First-principles data

With PBEsol ΔSCF on r²SCAN+rVV10 geometries, we obtain for a Br atom (bonded to Si of the surface) of reacted TiBr4 (split into Br3Ti (on Ni and Si) and Br (on Si)) on clean NiSi(010) (Pnma setting, b the shortest axis) (surface concentration Γ = 0.89 nm⁻²) (remark: not checked against measurements; the thin slab distorts; the surface is metastable, as it has a lower form; other products may be lower) a Br 3d5/2 binding energy shift relative to Br bonded to Ti in gas-phase TiBr4 (work function of the adsorbate-free surface added) of -2.44 eV.

With r²SCAN ΔSCF on r²SCAN+rVV10 geometries, we obtain for a Br atom (bonded to 2 Hf of the surface) of reacted SiBr4 (split into Br3Si (on Hf and O) and Br (on Hf)) on bare, unpassivated (-111) surface of the monoclinic polymorph of HfO2 (surface concentration Γ = 0.76 nm⁻²) (remark: not checked against measurements; other products may be lower) a chemical shift ΔEb of the bromine 3d5/2 binding energy relative to bromine bonded to silicon in SiBr4 vapour of -2.99 eV, an initial-state contribution to the bromine 3d5/2 chemical shift from bromine bonded to silicon in SiBr4 vapour of -1.63 eV and a final-state relaxation contribution to the Br 3d5/2 chemical shift from bromine bonded to silicon in the free SiBr4 molecule of -1.36 eV.

Calculations on a Br atom (bonded to Ti) of intact adsorbed TiBr4 on Ir(111), with a quarter layer of O in fcc hollows (2×2) (coverage 0.98 per nm²) with RPBE ΔSCF on r²SCAN+rVV10 geometries (remark: not checked against measurements; at best metastable, as a reacted form is lower; a bond of the surface opens) yield a Br 3d5/2 binding energy shift relative to Br bonded to Ti in gas-phase TiBr4 (work function of the adsorbate-free surface added) of -2.00 eV.

Calculations on a Br atom (bonded to Hf, and to Zr of the surface; accepting an H bond from O; one of 2 alike) of intact adsorbed HfBr4 on surface-hydroxylated m-ZrO2(-111) (4.5 OH_br/nm²) (surface concentration Γ = 0.75 nm⁻²) with r²SCAN ΔSCF on r²SCAN+rVV10 geometries (remark: not checked against measurements; a bond of the surface opens) yield a chemical shift ΔEb of the bromine 3d5/2 binding energy relative to bromine bonded to hafnium in HfBr4 vapour of -2.46 eV, an initial-state contribution to the bromine 3d5/2 chemical shift from bromine bonded to hafnium in HfBr4 vapour of -1.26 eV and a final-state relaxation contribution to the Br 3d5/2 chemical shift from bromine bonded to hafnium in the free HfBr4 molecule of -1.20 eV.